With PBE0-D3(BJ)//ωB97X-D3(BJ), we obtain for the gas-phase dissociation NbO(OMe)3 → NbO(OMe)2 + OCH3 (remark: not checked against measurements) a dissociation energy at 0 K of 4.44 eV. Calculations on Si-O bond breaking by liquid water in a cluster model of HSQ (SiH(OSiH3)2-OSiH3) (associative mechanism, in pure water, 3 extra water molecules treated explicitly) with ωB97M-V/C-PCM//B3LYP-D4 (remark: this method missed its lab check) yield a G_rel of the reactant complex (RC) at 25 °C, with the infinitely separated reactants set to zero of 31.5 kJ/mol, a free energy of the Si–O bond-forming transition state TS1 relative to the isolated reactants at 25 °C of 59.7 kJ/mol, a G_rel of the 1st intermediate (adduct, T = 25 °C, referenced to separated reactants) of 60.2 kJ/mol, a G_rel of intermediate 2 (adduct, 25 °C, reference: reactants at infinite separation) of 93.9 kJ/mol and a product-complex free energy at 25 °C, referenced to the free reactants of 36.6 kJ/mol.